Calculated properties

Compound	Symmetry	Case	Method	Result
cubic silicon carbide	F-43m, #216	N_C at the Si core of the 90° Shockley partial dislocation, Burgers vector 1/6⟨112⟩, line along ⟨110⟩, glide plane (111), core structure: glide set, with the double-period reconstruction, one defect per 12.3 Å of line	r²SCAN	distance from N to its nearest atom (at the core, charge +1) 1.87 Å; Löwdin charge of N (at the core, charge +1) -0.87 e; distance of its best site from the core's centre (charge +1) 3.9 Å; excess Voronoi volume of its best site in the clean core (charge +1) -3.9 %
cubic gallium arsenide	F-43m, #216	N substituting for As at the As core of a 90° Shockley partial, Burgers vector 1/6⟨112⟩, line along ⟨110⟩, glide plane (111), core structure: glide set, with the double-period reconstruction, one defect per 16.0 Å of line	r²SCAN	distance from N to its nearest atom (in the bulk, charge 0) 2.07 Å; Löwdin charge of N (in the bulk, charge 0) -0.71 e; relaxation volume (in the bulk, charge 0) -29.3 Å³